DFT results

gaseous SiH(OEt)3, name: triethoxysilane by ωB97X-D3(BJ) → vibrational zero-point energy 6.113 eV
gaseous SnMe(OH)3, name: trihydroxo(methyl)tin by ωB97X-D3(BJ) → vibrational zero-point energy 2.074 eV
gaseous CF2Cl2, name: dichlorodifluoromethane by ωB97X-D3(BJ) → vibrational zero-point energy 0.364 eV, lowest harmonic wavenumber ν̃_min 265 cm^-1, highest harmonic vibrational frequency 1186 cm^-1
gaseous IrCp(chd)⁺, doublet, cation of: (1,3-cyclohexadiene)(cyclopentadienyl)iridium by ωB97X-D3(BJ) → vibrational zero-point energy 5.789 eV
gaseous GeMe(NH2)2, name: diamido(methyl)germanium by ωB97X-D3(BJ) → vibrational zero-point energy 2.393 eV
gaseous TiF3⁺, singlet, cation of: titanium trifluoride by ωB97X-D3(BJ) → vibrational zero-point energy 0.201 eV
gaseous CClBrI2⁻, doublet, anion of: bromochlorodiiodomethane by ωB97X-D3(BJ) → vibrational zero-point energy 0.161 eV, lowest harmonic wavenumber ν̃_min 48 cm^-1, highest harmonic vibrational frequency 752 cm^-1
gaseous SiMe3(iBu), name: isobutyltrimethylsilane by ωB97X-D3(BJ) → vibrational zero-point energy 6.383 eV
gaseous TaCl(OH)⁻, triplet, anion of: chloro(hydroxo)tantalum by ωB97X-D3(BJ) (remark: a ground state's spin is unsure) → vibrational zero-point energy 0.349 eV, lowest harmonic wavenumber ν̃_min 48 cm^-1, highest harmonic vibrational frequency 4073 cm^-1
gaseous InH2(OH2)⁻, singlet, in loosely held pieces, anion of: aquadihydridoindium by ωB97X-D3(BJ) → vibrational zero-point energy 0.888 eV, lowest harmonic wavenumber ν̃_min 79 cm^-1, highest harmonic vibrational frequency 3706 cm^-1
gaseous GeH2(PH3)⁻, doublet, in loosely held pieces, anion of: dihydrido(phosphine)germanium by ωB97X-D3(BJ) → vibrational zero-point energy 0.972 eV, highest harmonic vibrational frequency 2473 cm^-1
gaseous BeF2, name: beryllium difluoride by ωB97X-D3(BJ) → vibrational zero-point energy 0.185 eV
gaseous ZrCpCl3, name: trichloro(cyclopentadienyl)zirconium by ωB97X-D3(BJ) → vibrational zero-point energy 2.434 eV
gaseous Ga(NHMe), name: (methylamido)gallium by ωB97X-D3(BJ) → vibrational zero-point energy 1.442 eV, lowest harmonic wavenumber ν̃_min 162 cm^-1, highest harmonic vibrational frequency 3592 cm^-1
gaseous GeCl2(OMe2)⁻, doublet, in loosely held pieces, anion of: dichloro(dimethyl ether)germanium by ωB97X-D3(BJ) → vibrational zero-point energy 2.252 eV
gaseous InCl(NH3)⁺, doublet, cation of: amminechloroindium by ωB97X-D3(BJ) → vibrational zero-point energy 1.073 eV, lowest harmonic wavenumber ν̃_min 34 cm^-1, highest harmonic vibrational frequency 3566 cm^-1